* β-Si3N4(0001) with NH2 and NH coverages of 6.0 and 6.0 nm⁻², band of the symmetric N-H stretch of hydrogen-bonded NH2 bonded to Hf and Si (one mode per cell) at the reacting site before the step N-HfCl3* + N2H4 → N-HfCl2(NHNH2)* + HCl (earlier: HfCl4 binds at N-H and loses Cl as HCl), A_cell = 1.5 nm²: DFT (PBEsol) (remark: not checked against measurements) infrared intensity (per cell, field normal to the surface) 0.0 km/mol
* (100)-oriented orthorhombic Hf0.5Zr0.5O2 on amorphous Al2O3, O vacancy (charge +2; at the interface; nearest its centre are O at 1.2 Å, O at 2.2 Å and Hf at 2.2 Å) in a stack: PBEsol on HSE06 geometries (remark: atoms' shifts narrowly missed their lab check; one small model of the interface; the alloy is an ordered stand-in) initial-state O 1s binding-energy shift caused by the defect (one atom 1.2 Å from the defect's centre) 0.50 eV, initial-state O 1s binding-energy shift caused by the defect (one atom 2.2 Å from the defect's centre) 0.73 eV, initial-state Hf 4f binding-energy shift caused by the defect (one atom 2.2 Å from the defect's centre) 0.76 eV, initial-state Al 2p binding-energy shift caused by the defect (one atom 2.3 Å from the defect's centre) 0.57 eV, initial-state Zr 3d binding-energy shift caused by the defect (one atom 2.4 Å from the defect's centre) 0.05 eV, initial-state Al 2p binding-energy shift caused by the defect (one atom 2.4 Å from the defect's centre) 0.55 eV
* α-titanium [No. 194], diffusion of Ti-site Ni via Ti vacancies, path: the lowest for long-range travel within one plane: RPBE migration barrier 0.70 eV
* bare Rh(111) surface, band of the C-C stretch of CH bonded to two C and Rh (mixed with the bend of CH bonded to two C and Rh; the highest in wavenumber of 3 such; 2 modes per cell) at the reacting site after the step RuCp2 → Ru(C5H5)* + C5H5*, A_cell = 1.0 nm²: r²SCAN+rVV10 (remark: such values missed their lab check in r2SCAN+rVV10; the product may have lower forms) harmonic wavenumber (intensity-weighted mean) 1301 cm-1, harmonic wavenumber with D in place of H 1245 cm-1
* non-crystalline In–Ga–Zn oxide with [In]:[Ga]:[Zn] = 1:1:2, Zn atom (bonded to 4 O; 3.86 Å from the defect) at an O vacancy holding one H (charge -1; as H on metal; the missing O was bonded to 2 In and 2 Zn; nearest metals Zn at 1.9 Å, In at 2.1 Å, Zn at 2.7 Å, In at 3.0 Å and Ga at 3.2 Å): LAK on r²SCAN geometries (remark: such values missed their lab check; a learned potential made the glass; metals trap two of the electrons, and in HSE06 such forms are almost never as stable as charge +1) quadrupole coupling C_Q of ⁶⁷Zn 43.8 MHz
* cubic Al1 Mo3 [No. 223], Co dopant on an Al site (CoAl): RPBE on r²SCAN geometries (remark: not checked against measurements) solution energy (against bulk Co and bulk Al) 1.42 eV
* Al vacancy near the interface of a SiO2 layer on the polar faces of Al0.25Ga0.75N, 5.8 Å into the Al0.25Ga0.75N from interface 1, the metal face, (0001), of Al0.25Ga0.75N against SiO2, site bonded to 4 N: hybrid DFT (HSE06) (remark: one site in one model; the defect moves or rebonds away from this site; not converged with the cell's size; an unsure charge correction; this method missed its lab check; includes rebonding) mass-weighted displacement ΔQ between the charge states (+3/0) 12.6 amu^½ Å
* one Se atom on free-standing graphene with a single C vacancy whose 3 rim atoms are replaced by N, TS geometry for crossing the membrane: r²SCAN+rVV10 (remark: bonds of the sheet break open) distance from the sheet's mid-plane 0.07 Å, Bader charge of Se 0.89 e, magnetic moment in the PAW sphere of Se 0.00 μB, shortest distance from the guest Se to the sheet's C 1.86 Å, shortest distance from the guest Se to the sheet's N 1.92 Å, largest displacement of an atom of the sheet 2.27 Å
* Si dangling bond (backed by three Si) with added H near the interface of HfO2/SiO2 on Si(001), at a depth of 0.7 Å in Si, measured from interface 4 between its lower (001) face and SiO2: DFT (r2SCAN) (remark: one site in one model; a lower structure may be missing; the same calculation in HSE06 missed its lab check) binding energy (positive if bound) relative to interstitial H 6.5 Å into the Si (Fermi level at the VBM of Si) 2.01 eV, binding energy (positive if bound) relative to interstitial H 6.5 Å into the Si (Fermi level at mid-gap of Si) 2.39 eV, binding energy (positive if bound) relative to interstitial H 6.5 Å into the Si (Fermi level at the CBM of Si) 2.15 eV
* cubic Sc2O3 [Ia-3], Mg on Sc's site next to Zr on Sc's site, charge 0, on the Sc site with 6 O at 2.12 Å and the Sc site with 6 O at 2.08 to 2.16 Å: DFT (r2SCAN) (remark: such values missed their lab check) initial-state O 1s binding-energy shift from the perfect crystal (one atom 1.4 Å from the defect's centre, the lower in value of 2 sorts there) 0.01 eV, initial-state O 1s binding-energy shift from the perfect crystal (one atom 1.4 Å from the defect's centre, the higher in value of 2 sorts there) 0.12 eV, initial-state O 1s binding-energy shift from the perfect crystal (one atom 2.5 Å from the defect's centre) -0.33 eV, initial-state O 1s binding-energy shift from the perfect crystal (one atom 2.8 Å from the defect's centre, the 3rd highest in value of 3 sorts there) -0.34 eV, initial-state O 1s binding-energy shift from the perfect crystal (one atom 2.8 Å from the defect's centre, the 2nd highest in value of 3 sorts there) 0.28 eV, initial-state O 1s binding-energy shift from the perfect crystal (one atom 2.8 Å from the defect's centre, the highest in value of 3 sorts there) 0.34 eV
* non-crystalline In–Ga–Zn oxide with [In]:[Ga]:[Zn] = 1:3:2, Ga atom (bonded to 4 O; 3.10 Å from the defect) at interstitial H (charge -1; as a hydroxyl; nearest metals Ga at 2.3 Å, Zn at 2.4 Å, Zn at 2.7 Å, In at 2.8 Å and Ga at 2.8 Å): DFT (r2SCAN) (remark: not checked against measurements; a learned potential made the glass; metals trap two of the electrons, and in HSE06 such forms are almost never as stable as charge +1; includes a lasting rearrangement of the glass; without the cell's charged background, about 0.2 eV higher per unit of positive charge; with the core hole its sign may differ) initial-state Ga 1s binding-energy shift (relative to its element's mean in the defect-free film) 0.00 eV, initial-state Ga 1s binding-energy shift (relative to the same atom without the defect) 0.10 eV
* Al(CH3CH(CH2)CH3)3 adsorbed on Al/Ru-terminated RuAl(110): detailed balance with unit sticking on r²SCAN+rVV10//rev-vdW-DF2 (remark: the same calculation in rev-vdW-DF2 missed its lab check on binding energies; the slab's lower magnetic state isn't used) log10 of the desorption rate constant in s⁻¹ (200 °C) -13.0, log10 of the desorption rate constant in s⁻¹ (300 °C) -7.2, log10 of the desorption rate constant in s⁻¹ (400 °C) -3.2
* cubic Ta (tantalum) [No. 229], Ta-site Nb impurity at the mixed dislocation (b = 1/2⟨111⟩, character angle 71°), dislocation with b = 1/2⟨111⟩ lying along ⟨111⟩ in the (110) slip plane, defect–image distance 8.5 Å along the line: RPBE on PBEsol geometries (remark: the same calculation in r2SCAN missed its lab check) binding energy to the dislocation (positive if they attract) 0.05 eV
* ordered Hf0.5Zr0.5O2 [No. 7], S dopant on an O site (SO), O position, neighbour shell 2 Hf + 1 Zr averaging 2.11 Å, spin moment 0 μB at q = +4, 1 μB at q = +3, metastable at q = +4: HISS (remark: it has rearranged away from the named sites; one charge is never the lowest (negative U); such values missed their lab check) emission width at 0 K (electron capture at charge +4) 0.58 eV
* NO adsorbed on Al/Cu-terminated θ-CuAl2(101): detailed balance with unit sticking on rev-vdW-DF2 (remark: this method missed its lab check on binding energies) log10 of the desorption rate constant in s⁻¹ (200 °C) -15.6, log10 of the desorption rate constant in s⁻¹ (300 °C) -9.9, log10 of the desorption rate constant in s⁻¹ (400 °C) -5.9
* Cl diffusion along the coincidence interface of Ir(111) with bcc Ta(110), 6:5 surface unit cells, twist angle 19.5°, in-plane strain in Ta of 0.8% and -1.3%: DFT (r2SCAN) (remark: this method missed its lab check; an idealized interface; metastable, as the host can rebuild around the defect) migration barrier of the pair of substitutional Cl and a vacancy on Ir sites (along [-101]) 2.87 eV, migration barrier of the pair of substitutional Cl and a vacancy on Ir sites (along [1-21]) 3.15 eV
* reaction Ni(CH2CHCH2)2* → Ni(CH2CHCH2)* + CH2CHCH2* on Ni-terminated δ-Ni2Si(100) (axes b < a < c) precovered with 22.9 Ni per nm², lateral cell area: 1.05 nm²: harmonic transition-state theory on rev-vdW-DF2 (remark: this method missed its lab check on clean surfaces' barriers; close to its periodic image, so may depend on the cell's size; an adsorbed state may be short-lived; no saddle, as the path falls straight to the products; may be too fast, as any rise to the separated fragments isn't counted) log10 of the forward rate constant in s⁻¹ (200 °C) 11.0, log10 of the forward rate constant in s⁻¹ (300 °C) 11.2, log10 of the forward rate constant in s⁻¹ (400 °C) 11.4
* o-hafnium oxide [No. 29], H–Ti defect pair (H_i–Ti_Hf), charge -2, spin 1/2, about C1 symmetry, nucleus: Hf with 7 O at 2.05 to 2.22 Å, 3.4 Å from the atom with the most spin: hybrid DFT (HSE06) (remark: hardly checked against measurements for such a metal; the electron may be partly the host's own; the isotropic part lacks core polarization) isotropic ¹⁷⁷Hf hyperfine coupling a 5.59 MHz, axial ¹⁷⁷Hf hyperfine coupling b (A∥ = a + 2b) -0.14 MHz
* near-interface Si dangling bond with three C back-bonds at SiO2/4H-SiC(1-100), 0.2 Å into the 4H-SiC from interface 1, total charge 0, reaction: Si• + H2O → Si-OH + H: HISS (remark: one path at one site in one model; the products have a lower arrangement; not checked against measurements) reverse barrier 0.88 eV, reaction energy (final less initial state) 0.52 eV
* polar orthorhombic (Pca21) ZrO2 with La on 6.25% of the cation sites and Ta on 6.25% of the cation sites, (001) film at -2% biaxial strain, one quasi-random Zr28La2Ta2O64 cell, uniform polarization reversal with oxygen crossing the cation planes, through Pbcm: DFT (LDA) (remark: the same calculation in r2SCAN+rVV10 missed its lab check; real films switch at far lower fields) intrinsic coercive field from the path's steepest slope (forward) 15.2 MV/cm, intrinsic coercive field from the path's steepest slope (backward) 14.3 MV/cm
* dangling bond on an As atom back-bonded to one As, one Ga and one In, near the interface between Al2O3 and In0.5Ga0.5As(001) terminated by As, 1.3 Å into the In0.5Ga0.5As from interface 1, the upper As-terminated (001) face of In0.5Ga0.5As against Al2O3, total charge 0, reaction: among the atoms of As-H + HCl, a step that breaks As-H and As-H and forms H-H: r²SCAN+rVV10 (remark: one path at one site in one model; not checked against measurements) reaction energy (final less initial state) 0.76 eV
* α-cristobalite SiO2(101) with 4.9 single silanols per nm², band of the symmetric C-H stretch of CH3 bonded to C (one mode per cell) at the reacting site after the step O-MoCl4* + BEt3 → O-MoEtCl3* + BEt2Cl (earlier: MoCl5 binds at O-H and loses Cl as HCl), 1.6 nm² cell: r²SCAN+rVV10 (remark: the product may have lower forms) mean length of the stretching bonds 1.097 Å, Cartesian force constant between the bond's two atoms (along the bond) 29.1 eV/Å²
* pristine Si(100) in the p(2×2) buckled-dimer reconstruction after an uptake of 1.7 H atoms nm⁻², recoil ejection of SiH from the surface, whole SiH group kicked along the outward surface normal, 3 Si–Si bonds to the surface, group's Si atom 1.38 Å below the topmost atom, 1.18 nm² cell, 0 K: PBEsol on r²SCAN geometries (remark: the same calculation in r2SCAN missed its lab check on differences between elements' cohesive energies) frozen-atom removal energy (to take neutral SiH far away with every atom frozen) 6.86 eV
* GaAs (F-43m) with Ca replacing 1.56% of the Ga atoms (3.4×10²⁰ cm⁻³), neutral dopants arranged periodically, cell fixed to the undoped r2SCAN cell: DFT (r2SCAN) (remark: not checked against measurements) computed change in the band gap from the dopants' lattice strain alone -0.060 eV
* As substituting for Si at the (211) twin boundary in C11b MoSi2, substituting for Si 1.2 Å from the boundary plane, one solute atom per 0.85 nm²: DFT (r2SCAN) (remark: not checked against measurements) segregation energy from a substitutional site in bulk MoSi2 (negative if bound) -0.33 eV
* gaseous In(NMe2)2, name: bis(dimethylamido)indium: binary-encounter-Bethe (BEB) theory on G0W0 levels//ωB97X-D3(BJ) (remark: not checked against measurements) total electron-impact ionization cross section at 8 eV 0.132 Å², total electron-impact ionization cross section at 10 eV 1.12 Å², total electron-impact ionization cross section at 12 eV 2.24 Å², total electron-impact ionization cross section at 15 eV 4.49 Å², total electron-impact ionization cross section at 20 eV 9.29 Å², total electron-impact ionization cross section at 30 eV 16.1 Å²
* homogeneous gas reaction in which Mo(C6H6)(CO)2 oxidatively adds HCl to afford MoH(C6H6)Cl(CO)2: PW6B95-D3(BJ)//ωB97X-D3(BJ) (remark: the same calculation in ωB97M-V missed its lab check on activation energies; part of the path wasn't followed, so the barrier may be higher) transition-state enthalpy at 298 K (relative to the separated reactants, singlet path) -59.2 kJ/mol
* non-crystalline In-Zn oxide of metal composition In:Zn = 1:1, In atom (bonded to 5 O; 3.71 Å from the defect) at interstitial H (charge -1; as H on metal; nearest metals In at 1.8 Å, In at 1.9 Å, Zn at 2.9 Å, Zn at 3.0 Å and Zn at 3.2 Å): DFT (r2SCAN) (remark: not checked against measurements; a learned potential made the glass; usually not the lowest form at this charge; without the cell's charged background, about 0.2 eV higher per unit of positive charge; with the core hole its sign may differ) initial-state In 1s binding-energy shift (relative to its element's mean in the defect-free film) 0.23 eV, initial-state In 1s binding-energy shift (relative to the same atom without the defect) -0.09 eV
* Sb interstitial in a-Ta2N, seeded in the largest open-volume sites and relaxed, site-averaged: DFT (r2SCAN) (remark: not checked against measurements; a learned potential made the glass; an estimate, as the glass settled further at some sites) solution energy (against bulk Sb) 0.66 eV
* amorphous In-Zn oxide (In:Zn = 1:5), Zn atom (bonded to 4 O; 2.55 Å from the defect) at interstitial H (charge +1; as a hydroxyl; nearest metals Zn at 2.4 Å, Zn at 2.5 Å, Zn at 2.5 Å, Zn at 2.6 Å and In at 2.7 Å): DFT (r2SCAN) (remark: such values missed their lab check; a learned potential made the glass) quadrupole coupling C_Q of ⁶⁷Zn -15.3 MHz, field-gradient asymmetry η 0.37
* Al substituting for Ti at the Σ3 (112)[1-10] symmetric tilt grain boundary in rock-salt TiN, Ti substitutional site, 1.2 Å off the boundary plane, 1 solute/0.88 nm²: DFT (r2SCAN) (remark: not checked against measurements) segregation energy from a substitutional site in bulk TiN (negative if bound) -0.08 eV
* gas-phase reaction of RuCl4 with CH3CH(CH3)OH to form Ru(CH3CH(CH3)O)Cl3 by proton transfer and HCl elimination: PW6B95-D3(BJ)//ωB97X-D3(BJ) (remark: the same calculation in ωB97M-V missed its lab check on transition metals' reaction enthalpies; a ground state's spin is unsure) reaction enthalpy at 298 K 12.2 kJ/mol